Crystal	System	Method	Remark	Ground-state IAO charge of Si [e]
nitridated SiO2 on Si0.75Ge0.25(110) strained to Si	Si atom (bonded to 3 O at 1.62 to 1.63 Å; 0.0 Å from the defect's centre; 6.1 Å into the amorphous SiO2 from the interface) at a Si dangling bond (backed by three O) (charge 0; spin moment 1 μB; 6.1 Å into the amorphous SiO2 from the interface) in a stack	HSE06	one small model of the interface	1.38
Si4O5N2/Si(001) interface	Si atom (bonded to 2 O at 1.62 to 1.64 Å, 1 F at 1.67 Å and 1 N at 1.73 Å; bonded to the added F; 1.8 Å into the amorphous Si4O5N2 from the interface) at an O vacancy with added F (charge +1; 0.3 Å into the amorphous Si4O5N2 from the interface) in a stack	HSE06	one small model of the interface	1.79
Si3N4 on polar GaN surfaces	Si atom (bonded to 4 N at 1.72 to 1.82 Å; 3.0 Å from the defect's centre; 4.1 Å into the amorphous Si3N4 from the interface at the Ga face (0001) of GaN) at an N vacancy (charge +3; 5.1 Å into the amorphous Si3N4 from the interface at the Ga face (0001) of GaN) in a stack	HSE06	one small model of the interface; includes a wider rearrangement of the stack; a lower structure may be missing	1.47
4H-SiC/SiO2 heterostructure formed on the polar faces (model no. 3)	Si atom (bonded to 1 H at 1.79 Å and 4 C at 1.89 to 1.93 Å; bonded to the added H; 6.4 Å into the 4H-SiC from the interface at the C face (000-1) of 4H-SiC) at interstitial H (charge -1; 7.0 Å into the 4H-SiC from the interface at the C face (000-1) of 4H-SiC) in a stack	HSE06	one small model of the interface	1.06